Computed values

## amorphous InGaZnO4, Zn atom (bonded to 5 O; to 4 O without the defect; 3.18 Å from the defect) at interstitial H (charge +1; as a hydroxyl; nearest metals Zn at 2.2 Å, In at 2.6 Å, Ga at 2.7 Å, In at 2.8 Å and Ga at 2.9 Å)
r²SCAN results
remark: such values missed their lab check; a learned potential made the glass
C_Q (e²qQ/h) of ⁶⁷Zn: -29.1 MHz
electric field gradient asymmetry parameter: 0.08